Calculated properties

mBEEF predicts that eta-Ti₃N₂ has a volume of 11.1 Å³/atom.
B3LYP gives Cd1 Na1 O2 Tl1 (C2/m) a volume of 19.4 Å³/atom.
r²SCAN+D3(BJ) gives TaW2C2 (Immm) a volume of 11.9 Å³/atom.
SevenNet-0+D3(BJ) (machine-learned potential) gives Nb1 O8 Sc1 Zr2 (I4̄) a volume of 11.2 Å³/atom.